First-principles data

Crystal	Symmetry	Case	Functional	Remark	Defect formation energy [eV]
Cu₈Ti₇W	Amm2	neutral Ti-site vacancy (site 5 of 5), 32-atom simulation cell, with respect to the elemental phases	HSE06	doubtful: it includes the strain energy of another functional's geometry	2.69
CuMg₄Pt	I422	neutral Pt on the Cu site, 48-atom simulation cell, with respect to the elemental phases	r²SCAN+SOC	doubtful: it includes the strain energy of another functional's geometry	-1.75